Computed values

formula; system; functional; remark; platinum-oxygen distance in the activated complex (bond being broken) [Å]; ν_imag of the transition state (magnitude, slab frozen) [cm⁻¹]; net charge on the adsorbate at the saddle point (Bader partitioning) [e]; ZPE correction to E_a,fwd [eV]
PtO* → Pt* + O* on Pt(111); -; rev-vdW-DF2; the barrier may be far too high, as the path may not begin at the reactant's lowest pose; 2.29; 159; -0.55; -0.02
reaction Pt(CH3C(O)CHC(CH2)O)(acac)* → Pt(acac)* + CH3C(O)CHC(CH2)O* on Si-terminated PtSi(011) (axes b < a < c); acac: acetylacetonate; rev-vdW-DF2; the barrier may be far too high, as the path may not begin at the reactant's lowest pose; 2.48; 93; -2.60; -0.03